DFT results

Compound & Space group & Method & Width of hyperbolic range [eV] & Mean interband ε2 from 800 to 2500 nm \\
\hline
Mg6Ag10Zn & P-31m & r2SCAN & 0.00 & 30 \\